Formula & Space group & Method & Bulk modulus K [GPa] \\
\hline
trigonal BaIn2H2 & P-3m1, no. 164 & PET-OMAD-S (machine-learned potential) & 33 \\
cubic Sr2TiAlO6 & Fm-3m, no. 225 & PET-OMAD-S (machine-learned potential) & 166 \\